Calculated properties

rhombohedral F6MgRb4 [R-3c], at 300 K / r²SCAN / median free path (heat carriers) 11 nm / median speed (heat carriers) 1.9 km/s / median lifetime (heat carriers) 4.4 ps
monoclinic Re4Si7 [Cm] / HSE06+SOC / undoped Seebeck coefficient (300 K) 132 μV/K / undoped Seebeck coefficient (600 K) 37 μV/K / undoped Seebeck coefficient (900 K) 9 μV/K
triclinic B6MnO18Sr6Y [P-1] / r2SCAN+U and HSE06 / highest polar longitudinal frequency 1364 cm-1
orthorhombic CaCoO4Sn [Imma] / r2SCAN+U and HSE06 / electronic permittivity 3.52 / ionic permittivity 6.06 / refractive index 1.88 / birefringence 0.071 / reflectance below the gap 0.093 / electronic polarisability 10.1 Å³ per formula unit